crystal; symmetry; case; functional; remark; result
AlN(0001) slab with F at three per four uppermost Al atoms, after 2.0 N per nm² were each swapped for 3 F; -; reaction N(surface) + 3/2 F2(g) → 3 F(surface) + 1/2 N2(g), simulation cell with a 1.00 nm² cross-section parallel to the surface; RPBE//r2SCAN+rVV10; "not checked against measurements; a rebuilt layer, which a real surface needn't reach; the polar slab has an unscreened field"; avg. reaction energy, zero to current coverage -10.82 eV
rearranged form of α-cristobalite SiO2(101) with NH2, after adsorbing 4.9 HCl per nm²; -; removal of one surface atom as SiCl4(g), 1.63 nm² cell; r2SCAN+rVV10; "not checked against measurements; an upper bound; the surface is metastable, as it has a lower form"; lowest-energy removal cost among the sites examined, any ligands taken off the surface 6.82 eV
tungstenite (WS2); P63/mmc, #194; C_S-Va_W associate, 2H polytype, at the measured lattice, charge 0, C1 symmetry, local vibrational mode: the 2nd highest of 6, mainly a stretch of S-C; HSE; -; harmonic frequency 802 cm^-1
HfO2 (polar orthorhombic, No. 29) doped with Sr and Nb on 3.12% and 6.25% of the cation sites respectively; -; stress-free, one SQS (Hf29Nb2SrO64), homogeneous switching, polar layers become spacers and spacers become polar; r2SCAN+rVV10; "this method missed its lab check; another path to the same state is lower; real films switch at far lower fields"; "forward-switching intrinsic E_c, from the steepest gradient of the energy–polarization path 14.7 MV/cm; intrinsic coercive field from max. dE/dP along the path, backward switching 13.3 MV/cm"
gas-phase dissociative ionization e⁻ + Si(OMe)3(dmp) → Si(OMe)3⁺ + dmp + 2 e⁻; -; dmp: 3-dimethylaminopropyl; ωB97M-V//ωB97X-D3(BJ); not checked against measurements; thermochemical onset at 0 K 10.09 eV
a free-standing (101) film of 6 cation layers cut from tetragonal (P42/nmc) ZrO2; -; indexed on a 3.6 × 3.6 × 5.2 Å cell, bare, doped with 1 Ba for Zr and 1 O vacancy per 45 Å² cell, dopants in the outermost cation layer; LDA on r2SCAN+rVV10 geometries; "the same calculation in r2SCAN+rVV10 missed its lab check; includes the doped film's leaving its phase with the dopants in the middle"; Ba segregation energy with respect to the film middle (negative = segregation favored) -2.626 eV per Ba
the reaction C2* → 2 C* on Al/Co-terminated CoAl(110); -; -; harmonic transition-state theory on optB88-vdW//rev-vdW-DF2; "the same calculation in rev-vdW-DF2 missed its lab check on barriers; the saddle has no imaginary mode on a rigid slab; the surface itself rearranges"; common logarithm of the rate constant of the back reaction in s⁻¹ per site, at 300 °C and unit coverages -1.1
W(110), with half a layer of O in threefold hollows (2×1); -; "surface W atom (bonded to O and 10 W, and to Cl of the adsorbate; 1.2 Å below the adsorbate-free surface's top heavy atom; one of 2 alike) beside reacted SiMe3Cl (split into C3H9Si (on O) and Cl (on W)), coverage 0.88 per nm²"; PBEsol ΔSCF on r2SCAN+rVV10 geometries; "its lab check passed, but had no case like this; other products may be lower"; "E_B(W 4f7/2) (E_F = 0, calibrated to one experimental line) 31.54 eV; W 4f7/2 core-level shift with respect to the substrate line 0.15 eV"
amorphous multicomponent oxide with In, Ga and Zn cations in a mole ratio of 2:1:1; -; "Ga atom (bonded to 5 O; 3.81 Å from the defect) at an O vacancy holding one H (charge -1; as H on metal; the missing O was bonded to 1 In, 1 Ga and 1 Zn; nearest metals Zn at 1.5 Å, Ga at 1.8 Å, In at 2.0 Å, Ga at 2.7 Å and Zn at 3.5 Å)"; r²SCAN; "such values missed their lab check; a learned potential made the glass; the structure isn't a minimum in HSE06; it may ionize in a larger cell; metals trap two of the electrons, and in HSE06 such forms are almost never as stable as charge +1"; "nuclear quadrupole coupling constant C_Q of ⁷¹Ga -8.6 MHz; EFG tensor asymmetry 0.55"
InGaZnO4; P2/m; Li on Zn's site next to W on In's site, Ga and Zn ordered in rows, charge 0, spin 1, on the In site with 6 O at a mean 2.19 Å, about C1 symmetry, nucleus: W with 6 O at 1.98 to 2.13 Å, part of the defect and with the most spin; HSE; "transition-metal guests' couplings missed their lab check; sensitive to the k-mesh; rough, as it's sensitive to the k-mesh; the orbital term is left out, and may be large; the isotropic part lacks core polarization; in a test radical the isotropic part was over 25% off the all-electron value"; axial hyperfine parameter b for ¹⁸³W (with A∥ = a + 2b) 16.5 MHz
diffusion of the pair of substitutional Sb and a vacancy on Si sites in bulk fluorite NiSi2; -; -; RPBE; not checked against measurements; migration energy 1.36 eV
amorphous multicomponent oxide with In, Ga and Zn cations in a mole ratio of 2:1:3; -; "O atom (bonded to 1 Ga and 2 Zn; 3.86 Å from the defect) at interstitial H (charge -1; as H on metal; nearest metals Ga at 1.6 Å, In at 1.9 Å, Zn at 2.7 Å, Zn at 3.0 Å and Ga at 3.2 Å)"; r²SCAN; "not checked against measurements; a learned potential made the glass; usually not the lowest form at this charge; without the cell's charged background, about 0.2 eV higher per unit of positive charge; with the core hole its sign may differ"; "O 1s binding energy shift in the initial-state approximation, relative to the O mean in the pristine film -0.19 eV; initial-state oxygen 1s core-electron binding energy minus that of the same atom without the defect 0.08 eV"
gas-phase oxidative addition Pt(acac)2 + CH4 → PtH(acac)2(CH3); -; acac: acetylacetonate; ωB97X-D3(BJ); -; "Δ_rS(298 K, 1 bar) -120.4 J/(mol K); ΔZPE_rxn 3.9 kJ/mol"
CoSi2(001)/Pca2_1-Hf0.5Zr0.5O2(001)/CoSi2(001) junction in short circuit with Si termination of both electrodes; -; 8 cation planes thick, ordered alloy, fluorite-type CoSi2 strained to fit the film, abrupt single-domain model, polarization counted from cubic fluorite, with 1/2 O removed and 1/2 F added for each outermost cation at its top interface, polarized away from the top interface, at the interface that the polarization points away from; r2SCAN+rVV10; "not checked against measurements; the electrode is strained by up to 5.1%"; "areal density of contacts between oxygen in the film and silicon in the electrode 3.8 per nm²; length of the shortest contact between oxygen in the film and silicon in the electrode 1.70 Å; mean contact distance between the film's oxygen and the electrode's silicon atoms 1.70 Å; areal density of contacts between fluorine in the film and silicon in the electrode 3.8 per nm²; length of the shortest contact between fluorine in the film and silicon in the electrode 1.85 Å; mean contact distance between the film's fluorine and the electrode's silicon atoms 1.85 Å"
Rh; Fm-3m, #225; Bi_Rh center; RPBE on r2SCAN geometries; not checked against measurements; heat of solution of Bi from bulk bismuth 0.90 eV
non-crystalline In-Ga oxide of metal composition In:Ga = 1:1; -; Ga atom (bonded to 5 O at 1.84 to 2.24 Å), defect-free, melt-quenched sample 5; LAK on r2SCAN geometries; "such values missed their lab check; a learned potential made the glass"; nuclear quadrupole coupling constant C_Q of ⁷¹Ga -16.8 MHz
wurtzite GaN; P63mc, #186; As_N-Fe_Ga associate, charge +1, spin 2, about C3v symmetry, nucleus: N with 4 Ga at 1.97 to 2.00 Å, 2.66 Å from the atom with the most spin; HSE; may be spin-contaminated; p contribution to the site's PAW-sphere spin magnetisation 0.016 electrons
Al2O3-covered GaN(0001); -; "Ga atom (bonded to 2 N at 1.92 to 1.95 Å and 2 O at 1.93 to 1.97 Å; 1.8 Å from the defect's centre; 0.9 Å into the GaN from the interface at the Ga face (0001) of GaN) at an N vacancy (charge +3; 1.5 Å into the GaN from the interface at the Ga face (0001) of GaN) in a stack"; HSE06 ΔSCF; "atoms' shifts narrowly missed their lab check; one small model of the interface; the glass has partly ordered; includes a wider rearrangement of the stack; atoms move off their sites"; ΔE_B(Ga 2p) relative to the same atom in the defect-free system 1.76 eV
a shorted capacitor of polar (Pca21) ZrO2 (001) between Ti-ended TiN(111) electrodes; -; 8 cation planes thick, rock-salt TiN strained to fit the film, abrupt single-domain model, polarization counted from cubic fluorite, polarized from bottom to top, with one O moved from the film's outermost layer into the electrode at the bottom interface, one per 80 Å², neutral cell; r2SCAN+rVV10; "not checked against measurements; an electrode reconstructed; the defect may be spread over several sites"; "number of electrons donated by the defect to the bottom electrode's own atoms (Bader analysis) -0.72; defect-induced change in total Bader electron population of the top electrode's host atoms 0.09; net Bader charge of the moved O -1.46 e; z-depth of the moved O relative to the electrode's first metal plane (positive into the electrode) 1.10 Å"
isolated Cu adatom on Ag(111) under 1.5% biaxial tensile strain; -; -; transition-state theory on RPBE with r2SCAN+rVV10's prefactor; "not checked against measurements; only a scale, as the barrier is under 3 kT"; "hopping rate per path in the easiest direction at 25 °C 1.2e+11 s⁻¹; hopping rate per path in the easiest direction at 100 °C 2.1e+11 s⁻¹; hopping rate per path in the easiest direction at 250 °C 4e+11 s⁻¹; hopping rate per path in the easiest direction at 400 °C 5.8e+11 s⁻¹"
Ti3SiC2; P63/mmc, #194; vacancy-assisted potassium migration, substituting for Si, as a complex with a vacant Si site; r²SCAN; not checked against measurements; solute–vacancy binding energy (positive = attractive) -0.07 eV
cubic In2O3; -; Te_O center, spin magnetic moments of 0 and 1 μB in charge states +6 and +5, respectively, metastable in charge state +6; r²SCAN; "it has rearranged away from the named sites; a lower state was found; one charge is never the lowest (negative U); an unsure charge correction; one vibration describes it poorly; the host also self-traps holes; from an extrapolated curve; such barriers missed their lab check, and real ones can be far lower"; Marcus-theory energy barrier to hole capture, initial charge +5 0.15 eV
amorphous multicomponent oxide with In, Ga and Zn cations in a mole ratio of 3:1:2; -; "H atom (of a hydroxyl; nearest O at 0.973 and 2.02 Å; its O has Ga at 1.83 Å (which has 4 O), In at 2.19 Å (6 O)) at interstitial H (charge -1; as a hydroxyl; nearest metals Ga at 2.3 Å, In at 2.6 Å, In at 2.8 Å, In at 2.8 Å and Ga at 3.0 Å)"; LAK on r2SCAN geometries; "such values missed their lab check, which had only other elements; a learned potential made the glass; it may ionize in a larger cell; metals trap two of the electrons, and in HSE06 such forms are almost never as stable as charge +1"; "quadrupolar coupling C_Q(²H) 0.263 MHz; EFG tensor asymmetry 0.06"
aqueous scission of the silicon–oxygen bond in Si(OSiH3)(OH)F-OSiH3 (a molecular model for SiO2) by H3PO4 in the presence of H3O⁺; -; extra explicit H2O: 3, etchant: 1 mol/L, preassociated, mechanism: associative; PBE0-D3(BJ)/SMD//B3LYP-D4; this method missed its lab check; "free energy of the pre-reaction complex with respect to the isolated reactants at 25 °C 32.4 kJ/mol; Gibbs free energy change at 25 °C from the separated reactants to transition state 1 (Si-O bond-forming step) 53.4 kJ/mol; G_rel of the 1st intermediate (adduct, T = 25 °C, referenced to separated reactants) 44.6 kJ/mol; Gibbs free energy change from the isolated reactants to the second transition state (hydrogen transfer) at 25 °C 67.5 kJ/mol; ΔG(separated reactants → adduct Int2) at 25 °C 67.5 kJ/mol; ΔG(separated reactants → product complex) at 25 °C 32.1 kJ/mol"